Simulation summary

Si–N bond cleavage in the silicon nitride cluster model Si(OH)2F-NHSiH3 by two HF molecules in aqueous solution, explicit solvation by 3 extra waters, 1 molar etchant in preassociated form, associative channel by B3LYP-D4/C-PCM (remark: this method missed its lab check; ωB97M-V's Si-N barriers are far below those from measured etch rates) => free energy rise between the two structures that determine the ωB97M-V barrier (25 °C) 46.5 kJ mol⁻¹
oxidation of the Si–Si bond in the silicon cluster model SiF3-SiH2SiH3 by HO2⁻ in aqueous solution, 3 more waters included explicitly, 1 mol dm⁻³ etchant, oxidation proceeds stepwise by B3LYP-D4/C-PCM (remark: this method missed its lab check; another path, with a much lower barrier, may be taken instead) => free energy rise between the two structures that determine the ωB97M-V barrier (25 °C) 63.4 kJ mol⁻¹
H3PO4-induced splitting of In(OH)2(H2O)-OIn(OH)2(H2O) (In2O3 model cluster) at its In–O bond under aqueous conditions, 3 added explicit waters, c(etchant) = 1 mol/L, via initial addition of the new group to the metal by B3LYP-D4/C-PCM (remark: this method missed its lab check; the metal has fewer neighbors than in many solids, so may react far more easily than its film; the metal may hold too few waters; ωB97M-V's barriers on metals are below measured ones; forms with a further bridge, which can be much lower, were left out) => free energy rise between the two structures that determine the ωB97M-V barrier (25 °C) 52.9 kJ mol⁻¹
Ge–Ge bond cleavage in GeH(GeH3)(OH)-GeH3 (Ge cluster model) by H2O, assisted by H3PO4, in aqueous solution, microsolvated by 3 additional H2O, c(etchant) = 1 mol/L, direct path without an adduct by B3LYP-D4/C-PCM (remark: this method missed its lab check; ωB97M-V's barriers for Ge and SiGe are far above those from measured etch rates) => free energy rise between the two structures that determine the ωB97M-V barrier (25 °C) 147.5 kJ mol⁻¹
H3PO4-induced splitting of GeH2(OH)-SeGeH3 (GeSe model cluster) at its Ge–Se bond under aqueous conditions, microsolvated by 3 additional H2O, c(etchant) = 1 mol/L, direct path without an adduct by B3LYP-D4/C-PCM (remark: this method missed its lab check; rough, as its top isn't a saddle) => free energy rise between the two structures that determine the ωB97M-V barrier (25 °C) 85.7 kJ mol⁻¹
aqueous Si-N bond scission in Si(SiH3)2(NH2)-NHSiH3, a silicon-rich nitride cluster, by the HF2⁻ anion, plus 3 explicit H2O, etchant conc. 1 M, proceeding associatively by B3LYP-D4/C-PCM (remark: this method missed its lab check; probably overstates the barrier, as another protonated group would leave first; ωB97M-V's Si-N barriers are far below those from measured etch rates) => free energy rise between the two structures that determine the ωB97M-V barrier (25 °C) 57.2 kJ mol⁻¹
the aqueous cleavage of the Si-O bond of Si(OSiH3)(OH)2-OH (a cluster model of SiO2) by H2F3⁻, 3 further explicit waters, etchant at 1 mol/L, associative path by B3LYP-D4/C-PCM (remark: this method missed its lab check) => free energy rise between the two structures that determine the ωB97M-V barrier (25 °C) 56.8 kJ mol⁻¹
aqueous cleavage of the Ge-O bond of Ge(GeH3)2(OH)-OGeH3 (a cluster model of germanium's native oxide) by H2O2 (keeping its O-O bond), plus 3 explicit H2O, etchant conc. 1 M, proceeding associatively by B3LYP-D4/C-PCM (remark: this method missed its lab check) => free energy rise between the two structures that determine the ωB97M-V barrier (25 °C) 79.5 kJ mol⁻¹
Si–Sn oxidation by H2O2(aq) in SiGeSn modeled as the SiF3-SnH3 cluster, 3 more waters included explicitly, 1 mol dm⁻³ etchant, oxidation proceeds stepwise by B3LYP-D4/C-PCM (remark: this method missed its lab check; a lower path may exist) => free energy rise between the two structures that determine the ωB97M-V barrier (25 °C) 61.7 kJ mol⁻¹
reaction of F⁻ in water that breaks the Si-O bond of Si(OH)3-OSi(CH3)3 (cluster model of a silylated oxide or low-k film), plus 3 explicit H2O, etchant conc. 1 M, proceeding associatively by B3LYP-D4/C-PCM (remark: this method missed its lab check) => free energy rise between the two structures that determine the ωB97M-V barrier (25 °C) 90.8 kJ mol⁻¹
the aqueous cleavage of the Ge-O bond of Ge(OH)3-OSiH3 (a cluster model of SiGe's oxide) by OH⁻, no further explicit waters, etchant at 1 mol/L, associative path by B3LYP-D4/C-PCM (remark: this method missed its lab check; with so few waters the barrier may be far off) => free energy rise between the two structures that determine the ωB97M-V barrier (25 °C) 49.5 kJ mol⁻¹
the aqueous oxidation of the Si-Ge bond of Si(OH)3-Ge(GeH3)3 (a cluster model of SiGe) by HO2⁻, 3 further explicit waters, etchant at 1 mol/L, multistep oxidation by B3LYP-D4/C-PCM (remark: this method missed its lab check; a structure keeps a stray imaginary mode; ωB97M-V's barriers for Ge and SiGe are far above those from measured etch rates) => free energy rise between the two structures that determine the ωB97M-V barrier (25 °C) 44.4 kJ mol⁻¹